Simulation summary

r²SCAN on HSE06 geometries run on beta-Si₃N₄, complex formed by a hafnium dopant on a silicon site and the nitrogen vacancy (Hf_Si–V_N), charge -2, spin 1/2, on the N site with 3 Si at a mean 1.74 Å, about Cs symmetry, nucleus: Si with 4 N at 1.68 to 1.76 Å, 3.06 Å from the atom with the most spin (remark: the isotropic part lacks core polarization) finished: Fermi-contact hyperfine coupling a for silicon-29 = -8.30 MHz, anisotropic ²⁹Si hyperfine constant b (A∥ = a + 2b) = -2.79 MHz
r²SCAN+rVV10 run on α-cristobalite SiO2(101) with 4.9 single silanols per nm², surface O atom (bonded to Si, and to Ru of the adsorbate; accepting an H bond from O; 0.5 Å below the adsorbate-free surface's top heavy atom) beside the adsorbed product of the step O-Ru(C5H5)* + O3 → O-Ru(C5H5O3)* (earlier: RuCp2 binds at O-H and loses Cp as CpH), coverage 0.61 per nm² (remark: the product may have lower forms) finished: O–Si bond length = 1.60 angstrom, O(surface)-Ru(adsorbate) bond distance = 2.03 angstrom, r(H···A) as hydrogen-bond acceptor from O–H = 2.09 angstrom
DD-PBE0 on HSE06 geometries run on β-Ga2O3 (C2/m), W on Ga's site, charge +1, spin 1, on the Ga site with 6 O at a mean 2.00 Å, about C1 symmetry, nucleus: Ga with 6 O at 1.92 to 2.08 Å, 3.1 Å from the atom with the most spin (remark: the isotropic part lacks core polarization) finished: Fermi contact term for ⁶⁹Ga = 106 MHz, ⁶⁹Ga anisotropic hyperfine parameter b (A∥ = a + 2b) = 1.76 MHz
optB88-vdW//rev-vdW-DF2 run on NH₂NH on acac-precovered Mo(321) (1.8 acac/nm²), 1.67 nm² cell, acac: acetylacetonate (remark: the same calculation in rev-vdW-DF2 missed its lab check on clean surfaces; the layer has a lower arrangement that the search missed; the clean surface's cell may differ in width) finished: adsorption energy penalty vs. the clean surface (positive = weaker binding) = 0.13 eV